First-principles data

When NiGe (nickel monogermanide) (space group Pnma) (MnP-type structure, axes b < a < c, in tension along [001], other stresses relaxed) is calculated with DFT (r2SCAN), the minimum phonon frequency over q-points commensurate with a small supercell at a tensile strain of 8.1% (excluding acoustic modes at Γ, imaginary given as negative) is 0.51 THz. We ran DFT (r2SCAN) on TiAl (titanium monoaluminide) (space group P4/mmm) (L10 structure, in biaxial tension in (001), equal strains in the plane, free along its normal) (remark: run without spin, though a magnetic state lies lower at the highest stress) and found that its minimum phonon frequency over q-points commensurate with a small supercell at a biaxial strain of 4% (excluding acoustic modes at Γ, imaginary given as negative) is 3.49 THz and its minimum phonon frequency over q-points commensurate with a small supercell at a biaxial strain of 6% (excluding acoustic modes at Γ, imaginary given as negative) is 1.88 THz. We ran DFT (r2SCAN) on NiSi₂ (nickel disilicide) (space group Fm3̄m) (fluorite-type structure, in tension along [100], other stresses relaxed) and found that its minimum phonon frequency over q-points commensurate with a small supercell at a tensile strain of 35% (excluding acoustic modes at Γ, imaginary given as negative) is 1.39 THz and its minimum phonon frequency over q-points commensurate with a small supercell at a tensile strain of 37.5% (excluding acoustic modes at Γ, imaginary given as negative) is 1.04 THz. When InAs (space group F-43m) (under a constant hydrostatic pressure of 8 GPa, in tension along [111], other stresses relaxed, stress and strain counted from the hydrostatic state) is calculated with DFT (r2SCAN), the minimum phonon frequency over q-points commensurate with a small supercell at a tensile strain of 20% (excluding acoustic modes at Γ, imaginary given as negative) is 0.95 THz. When MgAl₂O₄ (magnesium aluminium oxide) (space group Fd3̄m) (spinel structure, in shear on (111) along [11-2], other stresses relaxed) is calculated with DFT (r2SCAN) (remark: past the first instability in r2SCAN), the lowest phonon frequency at 35% shear strain (small-supercell wavevectors, translational modes excluded, negative if imaginary) is -3.04 THz, the lowest phonon frequency at 38.5% shear strain (small-supercell wavevectors, translational modes excluded, negative if imaginary) is -5.25 THz, the lowest phonon frequency at 42% shear strain (small-supercell wavevectors, translational modes excluded, negative if imaginary) is -6.75 THz and the lowest phonon frequency at 49% shear strain (small-supercell wavevectors, translational modes excluded, negative if imaginary) is -8.64 THz.